{"compound": "perovskite GdCrO3(001) slab", "system": "thickness t = 10.5 Å", "method": "GGA-PBEsol", "remark": "not the ground state", "CBM depth below vacuum [eV]": 3.41}
{"compound": "Cs2InBiI6(10-10) slab", "space_group": "R-3", "system": "thickness t = 5.1 Å", "method": "HSE", "CBM depth below vacuum [eV]": 3.74}
{"compound": "Pb2RuBiO6(001) slab", "space_group": "P2_1/c", "system": "thickness t = 12.5 Å", "method": "HSE", "remark": "not the ground state", "CBM depth below vacuum [eV]": 3.83}
{"compound": "beta-RbCrCl3(110) slab", "system": "thickness t = 12.0 Å", "method": "r²SCAN", "remark": "not the ground state", "CBM depth below vacuum [eV]": 2.72}